Within LDA, Br at the Se position (Br<sub>Se</sub>) (site 1 of 2) in alpha-AuSe (C2/m, No. 12) (1/12 substitution) (remark: doubtful: it includes the strain energy of another functional's geometry) is found to have a substitution energy of 0.15 eV. Within PBEsol, O at the C position (O<sub>C</sub>) in Hf<sub>5</sub>C<sub>2</sub>N<sub>3</sub> (C2/m, No. 12) (1/6 substitution) is found to have a substitution energy of -3.31 eV. Within PBE, Al at the Ni position (Al<sub>Ni</sub>) (site 3 of 3) in Rb<sub>4</sub>Pd<sub>3</sub>Ni<sub>3</sub>S<sub>8</sub> (C2, No. 5) (1/6 substitution) is found to have a substitution energy of -0.30 eV. Within r²SCAN, Cd substituting for Al (site 2 of 3) in Ga4Al3As7 (R3m) (1 in 9) is found to have a substitution energy of 1.65 eV.